Computed values

Formula, System, Functional, Mean density of states in a window of roughly ±0.4 eV centred on EF [states/eV per atom]
TaWS3Se, "bromine-on-selenium substitution in a sheet, 25% Br", PBEsol, 0.382